With PBEsol on rescaled r2SCAN geometries (VASP), we obtain for O on P's site at the intrinsic stacking fault on (111) in InP (space group F-43m) (charge +1) (remark: not checked against measurements; uncertain by about 0.005 eV from the potential step across the fault) a dopant segregation energy at the site closest to the fault plane, taken from the side of the polar fault with the lower dopant energy, negative values meaning segregation is favored of 0.004 eV and a minimum segregation energy over sites near the planar fault, for the side of the polar fault on which the defect has the lower energy, negative if bound to the fault of -0.017 eV.

Calculations on interstitial oxygen in a monoclinic ZrO₂(010) stack between TiN(001) electrodes (2.0 Å from the outermost atomic plane of the electrode at interface 1, 9.2×10¹³ cm⁻²) with DFT-PBEsol (remark: one site in one model; the defect moves or rebonds away from this site; the oxide holds a little charge at the Fermi level; only its sign was checked against measurements) yield a shift in electron barrier height (positive if the EWF increases) of 0.19 eV.

Calculations on the gas-phase reaction B(SiH3)Cl2 → B(SiH3)Cl + Cl with a collision-limit estimate on r2SCAN-D4//PBE0-D3(BJ) (remark: not checked against measurements) yield a log10 k_∞ (s⁻¹), upper bound, 200 °C of -36.5, a log10 k_∞ (s⁻¹), upper bound, 300 °C of -27.3 and a log10 k_∞ (s⁻¹), upper bound, 400 °C of -20.8.

With ωB97M-V//ωB97X-D3(BJ), we obtain for gaseous Me2SO2 (name: dimethyl sulfone) (remark: the ion is at best metastable) an O 2p contribution to the orbital occupied by the extra electron in the fragmented anion of 52 %, a S 3p contribution to the orbital occupied by the extra electron in the fragmented anion of 20 %, a C 2p contribution to the orbital occupied by the extra electron in the fragmented anion of 8 %, a S 3s contribution to the orbital occupied by the extra electron in the fragmented anion of 8 %, a fraction of the fragmented anion's excess-electron orbital lying outside the occupied free-atom shells of 7 % and a root-mean-square radius of the orbital occupied by the excess electron in the dissociated anion of 1.7 angstrom.

Calculations on the Li-rich antiphase boundary on (1 0 1) with displacement vector 1/2[1 -1 0] in L12 Al3Li with DFT-PBEsol (remark: not checked against measurements) yield an antiphase boundary energy at the chemical potential of elemental Al of 0.135 J m⁻².

Calculations on the reaction O-[C5H13O2Si]* + Hf(NMe2)4 → O-Hf(NMe2)3* + [C5H13O2Si]NMe2 (Hf(NMe2)4 = tetrakis(dimethylamido)hafnium) at a full inhibitor layer of trimethoxy(propyl)silane (bound by Si(nPr)(OMe)3 + H* → SiC5H13O2* + CH4O; 1.6 per nm²) on amorphous Ta2O5 with 4.7 OH per nm² (1.27 nm² cell) with ωB97M-V//r2SCAN+rVV10 (remark: not checked against measurements; an unconfirmed saddle; one patch of a glass that a learned potential made; the slab has a lower form) yield a ΔE‡ relative to the separated reactants of 0.51 eV and a surface reaction barrier starting from the adsorbed state of 1.49 eV.

With PBE0-D3(BJ)//ωB97X-D3(BJ), we obtain for the gas-phase dissociative ionization e⁻ + Mo(CO)(PMe3) → Mo(CO)⁺ + PMe3 + 2 e⁻ (remark: not checked against measurements) an E_th (thermochemical, 0 K) of 8.14 eV.

With ωB97M-V without VV10//ωB97X-D3(BJ), we obtain for gaseous ScI (name: scandium monoiodide) (remark: a ground state's spin is unsure) an electric dipole moment of 4.16 D.

Calculations on the ligand transfer O* + SF4 → O-SF3* + F*, which hands F to a top Cu atom (originally bonded to 1 O) on bare Cu2O(111) (1.24 nm² cell) with r2SCAN+rVV10 (remark: not checked against measurements; a barrierless path may exist; much of the barrier may be the way back from a partly reacted state) yield an E(TS) − E(adsorbed state) of 0.64 eV and a saddle-point energy relative to the separated reactants of -0.34 eV.

Calculations on the Si vacancy on Si/Zr-terminated C49 ZrSi2(001) (ideal cut) with RPBE (remark: not checked against measurements; this ideal face wouldn't be stable in equilibrium) yield an effective energy of formation at 300 °C with respect to the bulk stoichiometric crystal of 0.84 eV.

Calculations on the gas-phase ion-pair formation e⁻ + Zr(SiH3)4 → Zr(SiH3)3⁺ (rearranged) + SiH3⁻ + e⁻ with CCSD(T)//ωB97X-D3(BJ) (remark: not checked against measurements) yield an E_th (thermochemical, 0 K) of 6.70 eV.

With rev-vdW-DF2, we obtain for substitutional O at a site 3.6 Å below the Cu(100) surface (off-site relaxation of O) (remark: this method missed its lab check on pure metals) a substitution energy ΔE_sub (O reservoir: H₂O gas minus H₂, Cu reservoir: solid Cu) of 2.61 eV and an energy change on moving the impurity to this site from an equivalent site 5.4 Å below the surface of 0.06 eV.

With rev-vdW-DF2, we obtain for substitutional Rh at the Ni site 4.2 Å below the Al/Ni-terminated NiAl(110) surface (remark: this method missed its lab check on pure metals) a Rh-for-Ni substitutional energy E_subst (reference states: pure solid Rh, pure ferromagnetic solid Ni) of -0.61 eV.

Calculations on the decomposition of HfNI* to HfN* and I* on the Hf/N-terminated (100) surface of HfN with RPBE//rev-vdW-DF2 (remark: the program warned about an electronic state; the saddle has no imaginary mode on a rigid slab; the saddle is mainly another motion than the bond's breaking) yield an E_a from the adsorbed reactant of 0.47 eV.

With scalar-relativistic LDA, we obtain for an isolated system of one neutral magnesium atom and one neutral iodine atom (lowest potential curve found, separated-atom asymptote set to zero) (remark: not checked against measurements) a potential energy of interaction with the atoms 1.8 Å apart of 3.512 eV, a potential energy of interaction with the atoms 2 Å apart of -0.149 eV, a potential energy of interaction with the atoms 2.2 Å apart of -1.844 eV and a potential energy of interaction with the atoms 2.4 Å apart of -2.497 eV.

Calculations on HBr adsorbed on the clean β-Si₃N₄(0001) surface (coverage 0.67 per nm², reacted: split into Br (on Si) and H (on N), 1 Br-H bond opened) with rev-vdW-DF2//r2SCAN+rVV10 (remark: not checked against measurements; the surface is metastable, as it has a lower form; other products may be lower) yield a reactive adsorption energy from the gas (negative if exothermic) of -3.29 eV.